First-principles data

compound  space group  theory  result
triclinic Zr4O2N3F3  No. 1  r2SCAN+D4  calculated band gap 2.97 eV
ScSiO2(PO4)  P1  r²SCAN  static permittivity 5.3
double perovskite Ca2InNbO6  -  r²SCAN  energy of formation -2.90 eV per atom
orthorhombic Cs2LiAlP2  No. 72  r2SCAN+rVV10  change of the mean refractive index with pressure 26.47 10⁻³ per GPa; largest stress-optic coefficient 20.65 per TPa; largest acousto-optic figure of merit for longitudinal sound 50.7 10⁻¹⁵ s³/kg; largest Brillouin figure n⁷p²/ρv 701.8 10⁻⁹ m² s/kg